PBEsol ΔSCF on r2SCAN geometries run on elemental silicon, carbon–bismuth complex (C_Si–Bi_Si), charge +1, atom: Bi with 1 C at 2.40 Å and 3 Si at 2.66 Å, part of the defect (remark: such values missed their lab check, which had only other elements; one k-point can split like atoms by about 0.3 eV; the frozen core may make Bi's shifts too large; less sure, as charge may have moved towards the hole) finished: Bi 4f core-level shift with respect to Bi_Si in the +1 charge state = 0.22 eV